DFT (PBEsol) gives monoclinic molybdenum oxide (Mo₁₇O₄₇) (space group P2/m, #10) a mean distance from the Mo site to its first shell of neighbours of 1.928 Å.